Simulation summary

At the r2SCAN+rVV10 level, MoO2Cl2 adsorbed on a full inhibitor layer of butanethiol (bound by BuSH → C4H9S* + ½ H2; 5.6 per nm²) on TiN (100), bare (1.78 nm² cell) (remark: the reference layer relaxed to a lower form) shows a shortest distance from the molecule's Mo to an inhibitor's H of 2.93 Å, a Mo height of the precursor above the pristine layer's top heavy atom of 3.1 Å and a Bader net charge of the adsorbate of -0.21 e.